## Ni2Se3S (C2/m), sheet, 1 layer
r²SCAN+D3(BJ) results
electron affinity χ: 5.1 eV

## trigonal TlMnSbI6(11-20) surface (P312), film 3.8 angstroms in thickness
HISS results
electron affinity χ: 4.1 eV

## tetragonal Ag2TeI4(100) surface (I4/m), film 8.0 angstroms in thickness
PBEsol results
electron affinity χ: 4.7 eV

## monoclinic CuZrF6 (copper zirconium fluoride) (C2/m), (100) slab, film 8.6 angstroms in thickness
r2SCAN results
electron affinity χ: 7.7 eV

## tetragonal GeTe(001) surface (P4/m), film 9.9 angstroms in thickness
AM05 results
electron affinity χ: 4.0 eV
experimental value: GeTe (R3m): electron affinity 4.2 eV (2e+20 carriers per cm³, from Al-Al2O3-GeTe junction, tunnelling)

## monoclinic BaBi2O4 (barium bismuth oxide) (C2/m), two-dimensional crystal, 1L
r²SCAN+D3(BJ) results
electron affinity χ: 1.3 eV

## tetragonal Rb2TeO2F4(101) surface (I4/m), film 15.3 angstroms in thickness
HISS+SOC results
electron affinity χ: 1.9 eV

## Cs2CdAsH (P21/m), (010) surface, 6.7 Å film
r2SCAN results
electron affinity χ: 1.3 eV

## tetragonal LaInOSe2(100) surface (P4/nmm), film 4.1 angstroms in thickness
r2SCAN results
electron affinity χ: 3.4 eV

## rhombohedral SiBiTe3 (R-3), two-dimensional crystal, 3 ML
rev-vdW-DF2 results
electron affinity χ: 4.2 eV

## orthorhombic CsI2Br(001) surface (Pnma), film 9.7 angstroms in thickness
TASK results
electron affinity χ: 3.7 eV

## Na2CN2 (C2/m), (100) surface, 11.8 Å film
LDA results
electron affinity χ: 2.1 eV

## β1-K2UF6(10-10) surface, film 22.7 angstroms in thickness
r2SCAN results
electron affinity χ: 2.9 eV

## orthorhombic ordered GaP0.6As0.4(100) surface (Imm2), film 7.8 angstroms in thickness
PBEsol results
electron affinity χ: 4.1 eV

## rhombohedral SrTiF6 (strontium titanium fluoride) (R-3m), (11-20) slab, film 10.7 angstroms in thickness
PBEsol results
electron affinity χ: 5.1 eV

## rhombohedral ordered Mg0.25Cd0.25Hg0.5Te(11-20) surface (R3m), film 9.2 angstroms in thickness
r2SCAN results
electron affinity χ: 3.9 eV